| compound | symmetry | theory | remark | result |
|---|---|---|---|---|
| BaCuF₆ | R3̄m | r2SCAN | has imaginary modes | minimum phonon frequency (negative if imaginary) -251 cm^-1 |
| SrZn₃(CO₃)₄ | R32 | r2SCAN | has imaginary modes | minimum phonon frequency (negative if imaginary) -46 cm^-1; phonon cutoff frequency 1603 cm^-1; highest LO phonon frequency at Γ 1603 cm^-1 |
| Ag2SeF6 | C2/m | r2SCAN | has imaginary modes | minimum phonon frequency (negative if imaginary) -175 cm^-1; phonon cutoff frequency 520 cm^-1 |
| TlYMo₂O₈ | P3̄m1 | r2SCAN | has imaginary modes | minimum phonon frequency (negative if imaginary) -18 cm^-1; phonon cutoff frequency 971 cm^-1 |
| cubic SrRuO3 | Pm-3m | r2SCAN | has imaginary modes | minimum phonon frequency (negative if imaginary) -178 cm^-1 |
| GaGeTe₃ | Cmc2₁ | r²SCAN+rVV10 | has imaginary modes | minimum phonon frequency (negative if imaginary) -10 cm^-1; phonon cutoff frequency 230 cm^-1 |
| CaW2O2(PO4)2 | Fddd | r²SCAN+U | has imaginary modes | minimum phonon frequency (negative if imaginary) -129 cm^-1; phonon cutoff frequency 1139 cm^-1 |
| Cu₂AuSbS₄ | I4̄2m | r2SCAN | has imaginary modes | minimum phonon frequency (negative if imaginary) -21 cm^-1 |
| Y₂NiMnO₆ | C2/m | r²SCAN+U | has imaginary modes | minimum phonon frequency (negative if imaginary) -140 cm^-1; phonon cutoff frequency 718 cm^-1; highest LO phonon frequency at Γ 717 cm^-1 |
| β-tridymite SiO2 | P63/mmc | r2SCAN | has imaginary modes | minimum phonon frequency (negative if imaginary) -87 cm^-1; phonon cutoff frequency 1292 cm^-1; highest LO phonon frequency at Γ 1292 cm^-1 |
| BiScV2O8 | P-3m1 | r2SCAN | has imaginary modes | minimum phonon frequency (negative if imaginary) -80 cm^-1; phonon cutoff frequency 1001 cm^-1; highest LO phonon frequency at Γ 1001 cm^-1 |
| CaAg₂HfF₈ | Pmmm | r2SCAN | has imaginary modes | minimum phonon frequency (negative if imaginary) -117 cm^-1; phonon cutoff frequency 551 cm^-1 |